Task: estimate the rev-vdW-DF2 on r²SCAN+rVV10 geometries result for one C atom on free-standing pristine monolayer 1H-MoS2 (remark: r2SCAN+rVV10 missed the one such barrier measured; bonds of the sheet break open; only between two bound sites, not for getting free; a lower state that displaces an atom of the sheet isn't counted; partly strain, at r2SCAN+rVV10's lattice constant).
Answer: permeation barrier from the most stable adsorption site 1.32 eV

Q: What does HSE06+rVV10 on r²SCAN+rVV10 geometries give for one hafnium atom on an unsupported 1H-WSe2 monolayer with two neighbouring columns of selenium removed (remark: not checked against measurements; leaving the opening costs more; at its deepest site the atom has taken the place of one W, which it pushed off)?
A: The through-sheet diffusion barrier from the deepest site is 1.36 eV.